First-principles data

Compound & Space group & System & Theory & Remark & Electron effective mass [m₀] \\
\hline
cubic RhSbS & P2_13 & - & DFT-r2SCAN & - & 2.26 \\
orthorhombic Rb2SrCaAsP & Pmm2 & 1 + 1 superlattice & BEEF-vdW & - & 0.24 \\
hexagonal yttrium indium oxide & P6_3/mmc & - & DFT-r2SCAN & - & 0.35 \\
tetragonal ZrTiGe2O8 & I-4m2 & 1 + 1 superlattice & DFT-PBEsol & doubtful & 3.20 \\
TiBrClI2 & Cmmm & 1 + 1 superlattice & rev-vdW-DF2 & doubtful: the gap is so narrow that the bands may be inverted & 0.39 \\
monoclinic K2CAs2 & C2/m & - & DFT (LDA) & doubtful & 1.23 \\
monoclinic Si2Ge2N4SO & Cm & 2 + 2 superlattice & DFT-r2SCAN & - & 0.41 \\
trigonal AgAuAl2S4 & P3m1 & 2 + 2 superlattice & DFT-PBEsol & - & 0.43 \\
wurtzite magnesium selenide & P6_3mc & - & DFT-PBEsol & - & 0.19 \\
monoclinic CsRbHfF4Br2 & Cm & 1 + 1 superlattice & DFT-PBEsol & - & 1.37 \\
tetragonal TiSnS4 & I-4 & 1 + 1 superlattice & GLLB-SC & - & 0.69 \\
rhombohedral Zn4SeTe3 & R3m & - & DFT-PBEsol & - & 0.09 \\
Al2SeSCl2 & Pm & - & rev-vdW-DF2 & - & 0.31 \\
In2NbVO8 & Amm2 & 1 + 1 superlattice & MVS & doubtful & 3.86 \\
monoclinic MgZnSbN3 & Cm & 2 + 2 superlattice & TASK & - & 0.20 \\
tetragonal SnGeO4 & I-4m2 & - & LAK & - & 0.25 \\
monoclinic UAs2O6 & C2/m & - & r2SCAN+D3(BJ) & doubtful & 6.40 \\
tetragonal Rb2SrCaP2 & P-4m2 & - & BEEF-vdW & - & 0.27 \\
wurtzite-derived Zn2PN3 & - & - & N12 & - & 0.35 \\
chalcopyrite zinc silicon arsenide & - & - & DFT-PBEsol & doubtful & 0.34 \\
monoclinic SrY2Se2S2 & P2 & 2 + 2 superlattice & MS2 & - & 0.47 \\
cubic calcium metagermanate perovskite & - & - & HISS & - & 0.27 \\
Y2CSe & R3m & - & SCAN & - & 0.29 \\
LiCuAl2Se2S2 & C2 & 1 + 1 superlattice & DFT-PBEsol & - & 0.25 \\
hexagonal LaCmBr6 & P-6 & - & DFT-r2SCAN & doubtful & 7.33 \\
rhombohedral Rh2PtTi2Al2 & R3m & 1 + 1 superlattice & r2SCAN-L & - & 1.40 \\
monoclinic BaSrC4 & Cm & 1 + 1 superlattice & DFT-r2SCAN & - & 0.55 \\
monoclinic Pb2Sn4S4TeSe & Cm & 2 + 2 superlattice & DFT-r2SCAN & - & 0.52 \\
orthorhombic SrMg2AsP & Cmmm & 1 + 1 superlattice & DFT-HSE06 & - & 0.27 \\
rhombohedral Sc3InSe6 & R3 & - & MGGAC & - & 0.77 \\
Al2SbAs & Cmmm & 1 + 1 superlattice & DFT (LDA) & doubtful & 0.15 \\
Ga2Al2PAs3 & Pmm2 & - & DFT-HSE06 & doubtful & 0.33 \\